Simulation summary

Within rev-vdW-DF2, Ga3As2Sb (space group P2/m) (remark: doubtful: it includes the strain energy of another functional's geometry) is found to have a heat of formation of 0.02 eV per atom.
Within DFT (PBEsol), WCeCa₂S₆ (space group No. 123) is found to have a heat of formation of -1.05 eV per atom.